DFT results

At the DFT-PBEsol level, orthorhombic ordered In0.25Ga0.75Sb0.75As0.25 [Pmm2, no. 25] (-0.75% uniaxial strain along [100]) shows a min. optical phonon freq. at Γ (imag. as negative) of 37.64 cm^-1. According to DFT (r2SCAN), cubic Cd6HfO8 [Fm-3m, no. 225] (on the lattice of Ca6HfO8) has a min. optical phonon freq. at Γ (imag. as negative) of 49.88 cm^-1 and a birefringence Δn (ne − no) of 0.000. At the DFT (r2SCAN) level, L12 NbRu3 shows a min. optical phonon freq. at Γ (imag. as negative) of 133.5 cm^-1. At the DFT-PBEsol level, monoclinic Ag3Tl2BiO6 [C2/m, no. 12] (+1.6% biaxial strain in the (100) plane, other dimensions held) shows a min. optical phonon freq. at Γ (imag. as negative) of 19.80 cm^-1. At the DFT-PBEsol level, orthorhombic YPdZn2Al [Imm2, no. 44] shows a min. optical phonon freq. at Γ (imag. as negative) of 103.1 cm^-1. According to DFT-PBEsol, Ru2Ga3 [I4/mmm] (+1.5% uniaxial strain along [100], other dimensions held) has a min. optical phonon freq. at Γ (imag. as negative) of 105.9 cm^-1. At the DFT (r2SCAN) level, trigonal ordered Pb2CdSe2.5Te0.5 [P-3m1, no. 164] (+1.5% biaxial strain in the (0001) plane) shows a min. optical phonon freq. at Γ (imag. as negative) of 22.50 cm^-1. At the DFT-PBEsol level, HfAu4 [I4/m] (+1% uniaxial strain along [001]) shows a min. optical phonon freq. at Γ (imag. as negative) of 78.99 cm^-1. At the DFT (r2SCAN) level, triclinic CdGaAlSSe3 [P1, no. 1] (-1% biaxial strain in the (001) plane) shows a min. optical phonon freq. at Γ (imag. as negative) of 66.23 cm^-1. According to DFT-PBEsol, tetragonal SrAgSi3 [I4mm, no. 107] (+2.4% biaxial strain in the (110) plane) has a min. optical phonon freq. at Γ (imag. as negative) of 89.00 cm^-1. According to DFT (r2SCAN), tetragonal Ta5Fe [P4/mmm, no. 123] (+1.2% biaxial strain in the (100) plane) has a min. optical phonon freq. at Γ (imag. as negative) of 64.41 cm^-1. According to SevenNet-0 (machine-learned potential), MgCdZn2O4 [Cmmm] has a min. optical phonon freq. at Γ (imag. as negative) of -30.63 cm^-1. At the DFT (r2SCAN) level, rhombohedral ordered Cd0.6Hg0.4Se0.4Te0.6 [R3m, no. 160] shows a min. optical phonon freq. at Γ (imag. as negative) of 16.42 cm^-1. At the rVV10 level, trigonal Hf3S3SeTe2 [P31m, no. 157] (+2.25% shear strain between [11-20] and [0001]) shows a min. optical phonon freq. at Γ (imag. as negative) of 57.14 cm^-1. At the HISS level, trigonal K3Ta2BiO9 [P-3m1, no. 164] (+0.75% biaxial strain in the (0001) plane) shows a min. optical phonon freq. at Γ (imag. as negative) of 144.5 cm^-1. According to hybrid DFT (HSE06), α-Al4SiC4 (+1% uniaxial strain along [1-100]) has a min. optical phonon freq. at Γ (imag. as negative) of 84.78 cm^-1. At the DFT-PBEsol level, Sn3GeO8 [P-4m2] (-2% biaxial strain in the (110) plane) shows a min. optical phonon freq. at Γ (imag. as negative) of 46.25 cm^-1, a direction-averaged optical dielectric constant of 4.197 and a static refractive index n(0) averaged over directions of 2.049. According to PET-MAD-S 1.6 (machine-learned potential), tetragonal ordered In0.5Al0.5P0.75As0.25 [P-4m2, no. 115] (+1.5% uniaxial strain along [110]) has a min. optical phonon freq. at Γ (imag. as negative) of 52.79 cm^-1. According to PBEsol+D3(BJ)-ATM, rhombohedral AuAgCl6 [R-3, no. 148] (-0.5% biaxial strain in the (0001) plane) has a min. optical phonon freq. at Γ (imag. as negative) of 57.82 cm^-1. At the hybrid DFT (HSE06) level, Cs2TeCl2Br4 [I4/mmm] shows a min. optical phonon freq. at Γ (imag. as negative) of 17.57 cm^-1. At the DFT-PBEsol level, tetragonal LiSr2CuO4 [P4/mmm, no. 123] shows a min. optical phonon freq. at Γ (imag. as negative) of 111.2 cm^-1, a mean κ_lat (T = 300 K) of 6.219 W/(m·K), a κL perpendicular to c at 300 K of 5.696 W/(m·K), a c-axis lattice thermal conductivity at 300 K of 7.263 W/(m·K) and a mean phonon thermal conductivity κph at 300 K, excluding phonon-isotope scattering of 6.276 W/(m·K). At the DFT (r2SCAN) level, chalcopyrite magnesium germanium phosphide (+2% biaxial strain in the (100) plane) shows a min. optical phonon freq. at Γ (imag. as negative) of 115.2 cm^-1. According to DFT (LDA), tetragonal CuAl2AsS2 [I-4m2, no. 119] has a min. optical phonon freq. at Γ (imag. as negative) of 74.54 cm^-1. At the DFT-PBEsol level, tetragonal La6Pb3O2 [I4/mmm, no. 139] shows a min. optical phonon freq. at Γ (imag. as negative) of 35.00 cm^-1. At the DFT-PBEsol level, orthorhombic CsAuCdSe2 [Cmme, no. 67] (-0.75% biaxial strain in the (001) plane) shows a min. optical phonon freq. at Γ (imag. as negative) of 31.53 cm^-1, a direction-averaged optical dielectric constant of 6.066 and a static refractive index n(0) averaged over directions of 2.463. According to DFT (r2SCAN), hexagonal BaNiAs [P-6m2, no. 187] has a min. optical phonon freq. at Γ (imag. as negative) of 96.23 cm^-1. According to PET-OMAD-S (machine-learned potential), monoclinic ordered Cd0.5Hg0.5S0.5Te0.5 [Cm, no. 8] (+3.6% shear strain between [010] and [001]) has a min. optical phonon freq. at Γ (imag. as negative) of 18.98 cm^-1. According to r2SCAN+D3(BJ), monoclinic B2Al2PAs3 [Cm, no. 8] has a min. optical phonon freq. at Γ (imag. as negative) of 85.83 cm^-1. At the DFT (r2SCAN) level, rhombohedral Sr2NiAl [R3m, no. 160] shows a min. optical phonon freq. at Γ (imag. as negative) of 65.20 cm^-1. According to HISS+SOC, cubic Ba2AuAs [Fm-3m, no. 225] has a min. optical phonon freq. at Γ (imag. as negative) of 56.43 cm^-1. At the hybrid DFT (HSE06) level, cubic MgYCo4 [F-43m, no. 216] shows a min. optical phonon freq. at Γ (imag. as negative) of 131.0 cm^-1. According to HSE06+D3(BJ), rhombohedral Ba2AsPS6 [R3, no. 146] has a min. optical phonon freq. at Γ (imag. as negative) of -70.20 cm^-1.